Calculated properties

[RPBE] aluminum nitride AlN (P63mc), ordered alloy formed by replacing 1 out of every 8 Al atoms with C, wurtzite structure, neutral Al7CN8 supercell, space group Cm: average cell edge a reduced to the host unit cell = 3.147 Å, average lattice parameter b of the host cell = 3.089 Å, mean cell parameter c, normalised to the host cell = 4.942 Å, β, host cell mean = 87.79 degrees, mean lattice angle γ of the host cell = 119.39 degrees